Calculated properties

Compound & Symmetry & System & Theory & Remark & Result \\
\hline
trigonal La$_{5}$YO$_{9}$ & P3m1 & neutral V$_{\mathrm{La}}$ center (site 2 of 5), vs. pure elements, 45 atoms/cell & GGA-PBEsol & doubtful: it includes the strain energy of another functional's geometry & formation enthalpy 12.7 eV \\
Al$_{3}$GaInSb$_{5}$ & Cm, No. 8 & - & PET-MAD-S 1.6 (machine-learned potential) & - & polycrystalline P-wave velocity 4.155 km s⁻¹; polycrystalline shear wave velocity 2.307 km s⁻¹; Debye temperature derived from elastic moduli 245.1 K \\
rhombohedral CdHg$_{4}$S$_{5}$ (11$\bar{2}$0) & R3m & 6.2 Å thick layer & GGA-PBEsol & - & electron affinity (EA) 4.6 eV \\
monoclinic BaPb$_{2}$Zn$_{3}$O$_{6}$ & C2 & - & GGA-PBE & doubtful & hole effective mass (harmonic mean over directions) 3.047 mₑ \\
monoclinic Pb$_{6}$S$_{5}$Se & C2/m & - & RPBE & doubtful: it includes the strain energy of another functional's geometry & formation energy per atom -0.5 eV/atom \\
monoclinic Na$_{2}$ZnHfO$_{4}$ (010) & C2/m & 7.8 Å thick layer & r²SCAN & - & γ$_{surf}$ 1.7 J/m2 \\
AlAs$_{4}$Ga$_{2}$In & P$\bar{4}$2m, No. 111 & - & r²SCAN & - & atomic volume 24 A^3/atom \\
orthorhombic KLaTi$_{2}$O$_{6}$ & Amm2 & Bi$_{\mathrm{La}}$ center, on 1 of 4 sublattice sites & r²SCAN+D3(BJ) & doubtful: the cells may differ in a second way, such as a distortion that only some of them made, so their differences needn't come from the stated change & calculated largest eigenvalue gap in the neighborhood of the Fermi level 2.645 eV; calculated energy gap between occupied and unoccupied states 2.645 eV \\